Relaxed structures from a DFT study of atomic N adsorbed on Ir(111) precovered with 1.9 hfac per nm²

They can include metastable forms and reference structures, such as a clean host or a free molecule. Learned potentials proposed many of the starting structures, and made any amorphous part.

A slab (C15F18H3Ir150NO6), relaxed in rev-vdW-DF2 with the first 100 atoms held:
193
Lattice="13.643 0 0 -6.8215 11.8152 0 0 0 30" pbc="T T F"
Ir 1.364 0.788 6
Ir 4.093 0.788 6
Ir 6.821 0.788 6
Ir 9.55 0.788 6
Ir 12.279 0.788 6
Ir 0 3.151 6
Ir 2.729 3.151 6
Ir 5.457 3.151 6
Ir 8.186 3.151 6
Ir 10.914 3.151 6
Ir -1.364 5.514 6
Ir 1.364 5.514 6
Ir 4.093 5.514 6
Ir 6.822 5.514 6
Ir 9.55 5.514 6
Ir -2.729 7.877 6
Ir 0 7.877 6
Ir 2.729 7.877 6
Ir 5.457 7.877 6
Ir 8.186 7.877 6
Ir -4.093 10.24 6
Ir -1.364 10.24 6
Ir 1.364 10.24 6
Ir 4.093 10.24 6
Ir 6.822 10.24 6
Ir 0 0 8.228
Ir 2.729 0 8.228
Ir 5.457 0 8.228
Ir 8.186 0 8.228
Ir 10.914 0 8.228
Ir -1.364 2.363 8.228
Ir 1.364 2.363 8.228
Ir 4.093 2.363 8.228
Ir 6.822 2.363 8.228
Ir 9.55 2.363 8.228
Ir -2.729 4.726 8.228
Ir 0 4.726 8.228
Ir 2.729 4.726 8.228
Ir 5.457 4.726 8.228
Ir 8.186 4.726 8.228
Ir -4.093 7.089 8.228
Ir -1.364 7.089 8.228
Ir 1.364 7.089 8.228
Ir 4.093 7.089 8.228
Ir 6.821 7.089 8.228
Ir -5.457 9.452 8.228
Ir -2.729 9.452 8.228
Ir 0 9.452 8.228
Ir 2.729 9.452 8.228
Ir 5.457 9.452 8.228
Ir 0 1.575 10.456
Ir 2.729 1.575 10.456
Ir 5.457 1.575 10.456
Ir 8.186 1.575 10.456
Ir 10.914 1.575 10.456
Ir -1.364 3.938 10.456
Ir 1.364 3.938 10.456
Ir 4.093 3.938 10.456
Ir 6.822 3.938 10.456
Ir 9.55 3.938 10.456
Ir -2.729 6.301 10.456
Ir 0 6.301 10.456
Ir 2.729 6.301 10.456
Ir 5.457 6.301 10.456
Ir 8.186 6.301 10.456
Ir -4.093 8.665 10.456
Ir -1.364 8.665 10.456
Ir 1.364 8.665 10.456
Ir 4.093 8.665 10.456
Ir 6.821 8.665 10.456
Ir -5.457 11.027 10.456
Ir -2.729 11.027 10.456
Ir 0 11.027 10.456
Ir 2.729 11.027 10.456
Ir 5.457 11.027 10.456
Ir 1.364 0.788 12.684
Ir 4.093 0.788 12.684
Ir 6.821 0.788 12.684
Ir 9.55 0.788 12.684
Ir 12.279 0.788 12.684
Ir 0 3.151 12.684
Ir 2.729 3.151 12.684
Ir 5.457 3.151 12.684
Ir 8.186 3.151 12.684
Ir 10.914 3.151 12.684
Ir -1.364 5.514 12.684
Ir 1.364 5.514 12.684
Ir 4.093 5.514 12.684
Ir 6.822 5.514 12.684
Ir 9.55 5.514 12.684
Ir -2.729 7.877 12.684
Ir 0 7.877 12.684
Ir 2.729 7.877 12.684
Ir 5.457 7.877 12.684
Ir 8.186 7.877 12.684
Ir -4.093 10.24 12.684
Ir -1.364 10.24 12.684
Ir 1.364 10.24 12.684
Ir 4.093 10.24 12.684
Ir 6.822 10.24 12.684
Ir 2.714 0.008 14.889
Ir 5.46 0.006 14.9
Ir 8.17 0.009 14.916
Ir 10.924 0.003 14.9
Ir -1.357 2.353 14.902
Ir 1.367 2.369 14.909
Ir 4.105 2.383 14.922
Ir 6.814 2.362 14.908
Ir 9.53 2.36 14.893
Ir 0.018 4.733 14.913
Ir 2.731 4.735 14.91
Ir 8.167 4.726 14.926
Ir 10.915 4.72 14.881
Ir -1.351 7.081 14.904
Ir 1.369 7.082 14.899
Ir 4.101 7.072 14.93
Ir 6.824 7.076 14.907
Ir 9.543 7.09 14.9
Ir -2.746 9.445 14.904
Ir 5.478 9.448 14.916
Ir 8.176 9.445 14.933
Ir 0 9.469 14.905
Ir 2.739 9.455 14.88
Ir -6.821 11.814 14.855
Ir 5.457 4.725 14.975
Ir -2.717 6.279 17.042
Ir -1.358 8.661 17.044
Ir 1.37 8.681 17.043
Ir 5.443 1.532 17.147
Ir 2.75 1.557 17.053
Ir 10.879 1.597 17.068
Ir -1.357 3.923 17.075
Ir 4.086 3.895 17.11
Ir 9.599 3.946 17.056
Ir 6.867 3.955 17.11
Ir -0.035 6.31 17.126
Ir 2.698 6.337 17.149
Ir 5.41 6.317 17.115
Ir -4.08 8.687 17.133
Ir 4.057 8.706 17.069
Ir -5.421 10.999 17.15
Ir -2.759 11.027 17.05
Ir 0.016 10.998 17.127
Ir 2.738 11.046 17.074
Ir 5.386 11.001 17.145
Ir -0.009 1.647 17.157
Ir 8.188 1.599 17.193
Ir 1.38 3.927 17.197
Ir 8.233 6.297 17.155
Ir 6.797 8.598 17.178
N 13.627 0.006 18.206
O 7.225 3.569 19.05
O 3.575 3.77 19.05
C 7.426 2.204 19.113
C 2.292 4.28 19.119
O 5.576 6.802 19.054
C 6.657 7.663 19.116
C 6.019 1.547 19.228
C 2.425 5.827 19.231
O 0.128 6.582 19.213
C 7.932 6.779 19.236
O -3.906 8.391 19.216
O -0.317 10.993 19.207
C 5.949 0.182 19.718
C 1.278 6.568 19.72
C 9.148 7.404 19.724
H 5.35 2.221 19.785
H 7.687 5.86 19.79
H 3.344 6.072 19.787
F 9.563 2.57 20.142
F 5.264 9.321 20.148
F 1.567 2.245 20.158
C 8.382 1.932 20.295
C 1.587 3.587 20.304
C 6.412 8.624 20.298
F 8.64 0.611 20.449
F 0.308 4.01 20.456
F 7.423 9.512 20.451
F 3.814 0.299 20.718
F 10.128 5.499 20.715
F 2.437 8.372 20.707
C -3.811 6.797 20.974
C 1.461 7.467 20.968
C -1.738 11.71 20.969
F -2.681 7.439 21.283
F 0.34 8.126 21.276
F -1.756 10.409 21.273
F 7.833 2.375 21.452
F 2.242 3.858 21.46
F 6.309 7.925 21.455
F 5.543 0.587 22.031
F 1.844 6.73 22.029
F 9 6.835 22.033

A slab (C15F18H3Ir150NO6), relaxed in rev-vdW-DF2 with the first 100 atoms held:
193
Lattice="13.643 0 0 -6.8215 11.8152 0 0 0 30" pbc="T T F"
Ir 1.364 0.788 6
Ir 4.093 0.788 6
Ir 6.821 0.788 6
Ir 9.55 0.788 6
Ir 12.279 0.788 6
Ir 0 3.151 6
Ir 2.729 3.151 6
Ir 5.457 3.151 6
Ir 8.186 3.151 6
Ir 10.914 3.151 6
Ir -1.364 5.514 6
Ir 1.364 5.514 6
Ir 4.093 5.514 6
Ir 6.822 5.514 6
Ir 9.55 5.514 6
Ir -2.729 7.877 6
Ir 0 7.877 6
Ir 2.729 7.877 6
Ir 5.457 7.877 6
Ir 8.186 7.877 6
Ir -4.093 10.24 6
Ir -1.364 10.24 6
Ir 1.364 10.24 6
Ir 4.093 10.24 6
Ir 6.822 10.24 6
Ir 0 0 8.228
Ir 2.729 0 8.228
Ir 5.457 0 8.228
Ir 8.186 0 8.228
Ir 10.914 0 8.228
Ir -1.364 2.363 8.228
Ir 1.364 2.363 8.228
Ir 4.093 2.363 8.228
Ir 6.822 2.363 8.228
Ir 9.55 2.363 8.228
Ir -2.729 4.726 8.228
Ir 0 4.726 8.228
Ir 2.729 4.726 8.228
Ir 5.457 4.726 8.228
Ir 8.186 4.726 8.228
Ir -4.093 7.089 8.228
Ir -1.364 7.089 8.228
Ir 1.364 7.089 8.228
Ir 4.093 7.089 8.228
Ir 6.821 7.089 8.228
Ir -5.457 9.452 8.228
Ir -2.729 9.452 8.228
Ir 0 9.452 8.228
Ir 2.729 9.452 8.228
Ir 5.457 9.452 8.228
Ir 0 1.575 10.456
Ir 2.729 1.575 10.456
Ir 5.457 1.575 10.456
Ir 8.186 1.575 10.456
Ir 10.914 1.575 10.456
Ir -1.364 3.938 10.456
Ir 1.364 3.938 10.456
Ir 4.093 3.938 10.456
Ir 6.822 3.938 10.456
Ir 9.55 3.938 10.456
Ir -2.729 6.301 10.456
Ir 0 6.301 10.456
Ir 2.729 6.301 10.456
Ir 5.457 6.301 10.456
Ir 8.186 6.301 10.456
Ir -4.093 8.665 10.456
Ir -1.364 8.665 10.456
Ir 1.364 8.665 10.456
Ir 4.093 8.665 10.456
Ir 6.821 8.665 10.456
Ir -5.457 11.027 10.456
Ir -2.729 11.027 10.456
Ir 0 11.027 10.456
Ir 2.729 11.027 10.456
Ir 5.457 11.027 10.456
Ir 1.364 0.788 12.684
Ir 4.093 0.788 12.684
Ir 6.821 0.788 12.684
Ir 9.55 0.788 12.684
Ir 12.279 0.788 12.684
Ir 0 3.151 12.684
Ir 2.729 3.151 12.684
Ir 5.457 3.151 12.684
Ir 8.186 3.151 12.684
Ir 10.914 3.151 12.684
Ir -1.364 5.514 12.684
Ir 1.364 5.514 12.684
Ir 4.093 5.514 12.684
Ir 6.822 5.514 12.684
Ir 9.55 5.514 12.684
Ir -2.729 7.877 12.684
Ir 0 7.877 12.684
Ir 2.729 7.877 12.684
Ir 5.457 7.877 12.684
Ir 8.186 7.877 12.684
Ir -4.093 10.24 12.684
Ir -1.364 10.24 12.684
Ir 1.364 10.24 12.684
Ir 4.093 10.24 12.684
Ir 6.822 10.24 12.684
Ir 0.004 0.002 14.886
Ir 2.725 0.005 14.879
Ir 5.457 0.009 14.898
Ir 8.176 0.001 14.927
Ir -1.364 2.363 14.889
Ir 1.371 2.38 14.897
Ir 4.104 2.378 14.927
Ir 6.814 2.366 14.911
Ir 9.537 2.356 14.899
Ir 0.017 4.735 14.912
Ir 2.731 4.728 14.907
Ir 8.167 4.726 14.929
Ir 10.914 4.718 14.881
Ir -1.349 7.08 14.902
Ir 1.377 7.088 14.912
Ir 4.095 7.081 14.944
Ir 6.821 7.085 14.91
Ir 9.543 7.089 14.899
Ir -2.743 9.441 14.905
Ir 5.46 9.448 14.912
Ir 8.185 9.43 14.917
Ir 0.011 9.469 14.909
Ir 2.733 9.453 14.852
Ir 4.089 11.803 14.903
Ir 5.459 4.726 14.979
Ir -2.72 6.275 17.042
Ir -1.366 8.659 17.047
Ir -2.765 11.031 17.045
Ir 2.701 1.527 17.057
Ir -0.007 1.578 17.08
Ir 10.932 1.575 17.086
Ir -1.356 3.917 17.068
Ir 4.082 3.882 17.112
Ir 9.604 3.949 17.058
Ir 6.87 3.962 17.111
Ir -0.036 6.295 17.135
Ir 2.7 6.279 17.142
Ir 5.422 6.329 17.12
Ir 1.305 8.648 17.099
Ir -4.077 8.694 17.124
Ir 4.126 8.676 17.124
Ir -5.473 11.029 17.073
Ir -0.029 11.023 17.116
Ir 2.733 11.13 17.147
Ir 5.507 11.069 17.072
Ir 5.435 1.54 17.153
Ir 8.192 1.606 17.193
Ir 1.371 3.906 17.193
Ir 8.24 6.305 17.152
Ir 6.796 8.66 17.202
N 2.7 9.484 18.185
O 7.229 3.578 19.047
O 3.562 3.738 19.049
C 7.427 2.212 19.116
C 2.282 4.25 19.116
O 5.602 6.812 19.064
C 6.677 7.676 19.126
C 6.019 1.558 19.233
C 2.424 5.796 19.234
O 0.128 6.543 19.224
C 7.954 6.793 19.233
O -3.891 8.409 19.204
O -0.325 11.005 19.198
C 5.946 0.193 19.717
C 1.281 6.538 19.726
C 9.174 7.416 19.712
H 5.352 2.233 19.791
H 7.711 5.874 19.787
H 3.346 6.035 19.783
F 9.566 2.567 20.143
F 1.56 2.216 20.16
F 5.296 9.337 20.172
C 8.378 1.942 20.301
C 1.567 3.56 20.297
C 6.439 8.634 20.314
F 0.284 3.97 20.433
F 8.623 0.621 20.47
F 7.455 9.519 20.465
F 10.105 5.493 20.724
F 3.831 0.356 20.758
C -3.771 6.808 20.954
C 1.427 7.405 21.004
F 0.531 8.401 21.018
C -1.732 11.716 20.974
F 2.664 7.937 21.076
F -2.606 7.41 21.212
F -1.791 10.408 21.242
F 7.831 2.404 21.452
F 2.209 3.844 21.458
F 6.341 7.93 21.467
F 5.592 0.547 22.045
F 9.075 6.911 22.037
F 1.232 6.63 22.093

A slab (C15F18H3Ir150NO6), relaxed in rev-vdW-DF2 with the first 100 atoms held:
193
Lattice="13.643 0 0 -6.8215 11.8152 0 0 0 30" pbc="T T F"
Ir 1.364 0.788 6
Ir 4.093 0.788 6
Ir 6.821 0.788 6
Ir 9.55 0.788 6
Ir 12.279 0.788 6
Ir 0 3.151 6
Ir 2.729 3.151 6
Ir 5.457 3.151 6
Ir 8.186 3.151 6
Ir 10.914 3.151 6
Ir -1.364 5.514 6
Ir 1.364 5.514 6
Ir 4.093 5.514 6
Ir 6.822 5.514 6
Ir 9.55 5.514 6
Ir -2.729 7.877 6
Ir 0 7.877 6
Ir 2.729 7.877 6
Ir 5.457 7.877 6
Ir 8.186 7.877 6
Ir -4.093 10.24 6
Ir -1.364 10.24 6
Ir 1.364 10.24 6
Ir 4.093 10.24 6
Ir 6.822 10.24 6
Ir 0 0 8.228
Ir 2.729 0 8.228
Ir 5.457 0 8.228
Ir 8.186 0 8.228
Ir 10.914 0 8.228
Ir -1.364 2.363 8.228
Ir 1.364 2.363 8.228
Ir 4.093 2.363 8.228
Ir 6.822 2.363 8.228
Ir 9.55 2.363 8.228
Ir -2.729 4.726 8.228
Ir 0 4.726 8.228
Ir 2.729 4.726 8.228
Ir 5.457 4.726 8.228
Ir 8.186 4.726 8.228
Ir -4.093 7.089 8.228
Ir -1.364 7.089 8.228
Ir 1.364 7.089 8.228
Ir 4.093 7.089 8.228
Ir 6.821 7.089 8.228
Ir -5.457 9.452 8.228
Ir -2.729 9.452 8.228
Ir 0 9.452 8.228
Ir 2.729 9.452 8.228
Ir 5.457 9.452 8.228
Ir 0 1.575 10.456
Ir 2.729 1.575 10.456
Ir 5.457 1.575 10.456
Ir 8.186 1.575 10.456
Ir 10.914 1.575 10.456
Ir -1.364 3.938 10.456
Ir 1.364 3.938 10.456
Ir 4.093 3.938 10.456
Ir 6.822 3.938 10.456
Ir 9.55 3.938 10.456
Ir -2.729 6.301 10.456
Ir 0 6.301 10.456
Ir 2.729 6.301 10.456
Ir 5.457 6.301 10.456
Ir 8.186 6.301 10.456
Ir -4.093 8.665 10.456
Ir -1.364 8.665 10.456
Ir 1.364 8.665 10.456
Ir 4.093 8.665 10.456
Ir 6.821 8.665 10.456
Ir -5.457 11.027 10.456
Ir -2.729 11.027 10.456
Ir 0 11.027 10.456
Ir 2.729 11.027 10.456
Ir 5.457 11.027 10.456
Ir 1.364 0.788 12.684
Ir 4.093 0.788 12.684
Ir 6.821 0.788 12.684
Ir 9.55 0.788 12.684
Ir 12.279 0.788 12.684
Ir 0 3.151 12.684
Ir 2.729 3.151 12.684
Ir 5.457 3.151 12.684
Ir 8.186 3.151 12.684
Ir 10.914 3.151 12.684
Ir -1.364 5.514 12.684
Ir 1.364 5.514 12.684
Ir 4.093 5.514 12.684
Ir 6.822 5.514 12.684
Ir 9.55 5.514 12.684
Ir -2.729 7.877 12.684
Ir 0 7.877 12.684
Ir 2.729 7.877 12.684
Ir 5.457 7.877 12.684
Ir 8.186 7.877 12.684
Ir -4.093 10.24 12.684
Ir -1.364 10.24 12.684
Ir 1.364 10.24 12.684
Ir 4.093 10.24 12.684
Ir 6.822 10.24 12.684
Ir 8.194 0.011 14.908
Ir 13.619 0.003 14.923
Ir 9.56 2.344 14.926
Ir -1.361 2.356 14.909
Ir 1.357 2.363 14.899
Ir 4.108 2.352 14.903
Ir 6.825 2.356 14.898
Ir -2.718 4.712 14.892
Ir 0 4.707 14.917
Ir 2.714 4.717 14.905
Ir 5.457 4.742 14.905
Ir 8.192 4.729 14.882
Ir -4.087 7.099 14.901
Ir -1.373 7.096 14.902
Ir 1.357 7.095 14.88
Ir 4.096 7.097 14.899
Ir 6.809 7.098 14.913
Ir 8.179 9.449 14.91
Ir -2.728 9.454 14.856
Ir -0.007 9.471 14.917
Ir 2.737 9.467 14.931
Ir 5.448 9.451 14.908
Ir -4.091 11.799 14.89
Ir -1.352 11.81 14.93
Ir 4.094 11.813 14.975
Ir 2.742 1.554 17.048
Ir 4.09 3.945 17.044
Ir 6.833 3.962 17.041
Ir 2.711 6.298 17.046
Ir 5.43 1.583 17.134
Ir 10.879 1.606 17.112
Ir 1.381 3.97 17.125
Ir 9.521 3.982 17.059
Ir -2.732 6.256 17.071
Ir -0.024 6.302 17.078
Ir 5.465 6.269 17.128
Ir 8.194 6.314 17.078
Ir 1.344 8.615 17.065
Ir 2.734 10.979 17.114
Ir 5.498 11.047 17.109
Ir -5.449 11.058 17.051
Ir -2.723 11.075 17.143
Ir 0.04 1.589 17.151
Ir 8.164 1.625 17.151
Ir -1.387 3.932 17.187
Ir -4.153 8.624 17.153
Ir -1.303 8.619 17.152
Ir 4.076 8.62 17.15
Ir 6.826 8.681 17.192
Ir 0.069 11.043 17.179
N -2.728 9.437 18.203
O 11.03 2.12 19.049
O 5.877 10.66 19.045
C -1.528 2.974 19.113
C 6.07 9.293 19.114
O 2.238 10.888 19.055
C 0.951 11.393 19.116
C 7.9 1.123 19.236
O 5.6 1.874 19.217
C -0.26 2.08 19.231
O 1.555 3.678 19.206
O 5.148 6.274 19.211
C 4.662 8.643 19.231
C 6.752 1.865 19.721
C 0.964 2.692 19.714
C 4.58 7.278 19.712
H -0.512 1.164 19.787
H 8.818 1.372 19.789
H 3.993 9.32 19.783
F 10.735 4.646 20.142
F 0.213 9.358 20.149
F -5.449 9.679 20.156
C -1.766 3.94 20.293
C 7.022 9.023 20.297
C 0.24 10.7 20.297
F -0.749 4.822 20.444
F 7.297 7.704 20.442
F -1.036 11.128 20.447
F 7.964 3.618 20.745
F 1.845 0.759 20.753
F 2.495 7.562 20.804
C 1.647 2.084 20.963
C 6.932 2.768 20.967
C 3.709 6.984 20.959
F 3.536 5.67 21.141
F 2.829 2.658 21.21
F 5.834 3.486 21.223
F -1.874 3.244 21.451
F 6.459 9.449 21.455
F 0.895 10.963 21.455
F 7.228 2.018 22.048
F 0.855 2.225 22.045
F 4.288 7.505 22.06

A slab (C15F18H3Ir150NO6), relaxed in rev-vdW-DF2 with the first 100 atoms held:
193
Lattice="13.643 0 0 -6.8215 11.8152 0 0 0 30" pbc="T T F"
Ir 1.364 0.788 6
Ir 4.093 0.788 6
Ir 6.821 0.788 6
Ir 9.55 0.788 6
Ir 12.279 0.788 6
Ir 0 3.151 6
Ir 2.729 3.151 6
Ir 5.457 3.151 6
Ir 8.186 3.151 6
Ir 10.914 3.151 6
Ir -1.364 5.514 6
Ir 1.364 5.514 6
Ir 4.093 5.514 6
Ir 6.822 5.514 6
Ir 9.55 5.514 6
Ir -2.729 7.877 6
Ir 0 7.877 6
Ir 2.729 7.877 6
Ir 5.457 7.877 6
Ir 8.186 7.877 6
Ir -4.093 10.24 6
Ir -1.364 10.24 6
Ir 1.364 10.24 6
Ir 4.093 10.24 6
Ir 6.822 10.24 6
Ir 0 0 8.228
Ir 2.729 0 8.228
Ir 5.457 0 8.228
Ir 8.186 0 8.228
Ir 10.914 0 8.228
Ir -1.364 2.363 8.228
Ir 1.364 2.363 8.228
Ir 4.093 2.363 8.228
Ir 6.822 2.363 8.228
Ir 9.55 2.363 8.228
Ir -2.729 4.726 8.228
Ir 0 4.726 8.228
Ir 2.729 4.726 8.228
Ir 5.457 4.726 8.228
Ir 8.186 4.726 8.228
Ir -4.093 7.089 8.228
Ir -1.364 7.089 8.228
Ir 1.364 7.089 8.228
Ir 4.093 7.089 8.228
Ir 6.821 7.089 8.228
Ir -5.457 9.452 8.228
Ir -2.729 9.452 8.228
Ir 0 9.452 8.228
Ir 2.729 9.452 8.228
Ir 5.457 9.452 8.228
Ir 0 1.575 10.456
Ir 2.729 1.575 10.456
Ir 5.457 1.575 10.456
Ir 8.186 1.575 10.456
Ir 10.914 1.575 10.456
Ir -1.364 3.938 10.456
Ir 1.364 3.938 10.456
Ir 4.093 3.938 10.456
Ir 6.822 3.938 10.456
Ir 9.55 3.938 10.456
Ir -2.729 6.301 10.456
Ir 0 6.301 10.456
Ir 2.729 6.301 10.456
Ir 5.457 6.301 10.456
Ir 8.186 6.301 10.456
Ir -4.093 8.665 10.456
Ir -1.364 8.665 10.456
Ir 1.364 8.665 10.456
Ir 4.093 8.665 10.456
Ir 6.821 8.665 10.456
Ir -5.457 11.027 10.456
Ir -2.729 11.027 10.456
Ir 0 11.027 10.456
Ir 2.729 11.027 10.456
Ir 5.457 11.027 10.456
Ir 1.364 0.788 12.684
Ir 4.093 0.788 12.684
Ir 6.821 0.788 12.684
Ir 9.55 0.788 12.684
Ir 12.279 0.788 12.684
Ir 0 3.151 12.684
Ir 2.729 3.151 12.684
Ir 5.457 3.151 12.684
Ir 8.186 3.151 12.684
Ir 10.914 3.151 12.684
Ir -1.364 5.514 12.684
Ir 1.364 5.514 12.684
Ir 4.093 5.514 12.684
Ir 6.822 5.514 12.684
Ir 9.55 5.514 12.684
Ir -2.729 7.877 12.684
Ir 0 7.877 12.684
Ir 2.729 7.877 12.684
Ir 5.457 7.877 12.684
Ir 8.186 7.877 12.684
Ir -4.093 10.24 12.684
Ir -1.364 10.24 12.684
Ir 1.364 10.24 12.684
Ir 4.093 10.24 12.684
Ir 6.822 10.24 12.684
Ir -0.003 0.007 14.908
Ir 2.713 0.009 14.916
Ir 8.204 0.002 14.93
Ir 12.267 2.342 14.923
Ir 1.361 2.358 14.9
Ir 4.078 2.355 14.905
Ir 6.83 2.363 14.899
Ir 9.543 2.357 14.91
Ir -0.014 4.735 14.889
Ir 2.726 4.745 14.904
Ir 5.471 4.719 14.904
Ir 8.189 4.707 14.912
Ir 10.911 4.721 14.909
Ir -4.08 7.088 14.902
Ir -1.363 7.089 14.855
Ir 1.365 7.1 14.933
Ir 4.088 7.095 14.9
Ir 6.827 7.092 14.881
Ir -2.727 9.442 14.9
Ir 0.014 9.436 14.916
Ir -5.465 9.471 14.893
Ir 2.741 9.457 14.907
Ir 5.448 9.469 14.926
Ir -1.361 11.804 14.88
Ir 10.915 0 14.975
Ir 5.445 1.562 17.043
Ir 4.099 3.934 17.044
Ir 5.483 6.302 17.041
Ir 0.03 1.609 17.147
Ir 2.762 1.576 17.127
Ir 8.14 1.583 17.15
Ir 10.948 1.603 17.111
Ir -1.338 3.929 17.053
Ir 1.35 3.965 17.051
Ir 6.797 3.965 17.125
Ir 2.715 6.279 17.133
Ir 8.203 6.303 17.075
Ir 6.84 8.618 17.056
Ir -4.129 8.684 17.068
Ir -1.377 8.739 17.145
Ir -2.74 11.011 17.074
Ir -0.054 11.037 17.069
Ir 5.466 10.98 17.111
Ir 2.691 11.06 17.116
Ir 9.567 3.931 17.196
Ir -2.795 6.274 17.157
Ir 0.043 6.284 17.15
Ir 4.12 8.626 17.154
Ir 1.41 8.718 17.177
Ir -5.476 11.014 17.192
N -1.378 7.1 18.206
O 10.801 2.112 19.05
O 5.981 10.86 19.05
C 9.716 2.966 19.118
C 2.149 9.306 19.116
O 2.353 10.673 19.055
C -6.379 11.371 19.113
C 0.305 1.101 19.229
O 2.599 1.867 19.206
C 8.446 2.075 19.232
O 6.642 3.686 19.212
O 3.062 6.276 19.215
C 3.553 8.646 19.236
C 1.449 1.852 19.713
C 7.225 2.693 19.715
C 3.624 7.279 19.721
H 8.694 1.158 19.787
H -0.614 1.343 19.784
H 4.226 9.318 19.79
F 8.017 9.339 20.142
F 0.017 9.679 20.148
F -2.53 4.613 20.158
C 9.961 3.925 20.303
C 1.195 9.035 20.298
C -5.663 10.681 20.294
F 0.933 7.715 20.449
F -4.39 11.117 20.444
F 8.955 4.821 20.451
F 6.332 0.761 20.746
F 5.756 7.429 20.729
F 0.211 3.574 20.761
C 6.535 2.084 20.96
C 1.266 2.748 20.962
C 4.496 6.989 20.967
F 5.355 2.662 21.206
F 2.351 3.493 21.201
F 4.546 5.683 21.246
F 10.052 3.223 21.459
F 1.749 9.474 21.455
F 7.323 10.938 21.451
F 1.007 1.99 22.047
F 7.324 2.219 22.045
F 4.016 7.648 22.04
